## low-density non-crystalline InGaZnO4 (mass density 5.53 g/cm³), O atom (bonded to 2 Ga and 1 Zn; 2.84 Å from the defect) at interstitial H (charge -1; as H on metal; nearest metals Ga at 1.7 Å, Ga at 2.0 Å, Zn at 2.9 Å, Ga at 2.9 Å and Ga at 3.4 Å)
HSE06 on r2SCAN geometries results
remark: such values missed their lab check; a learned potential made the glass; usually not the lowest form at this charge; includes a lasting rearrangement of the glass
¹⁷O QCC (C_Q): 6.01 MHz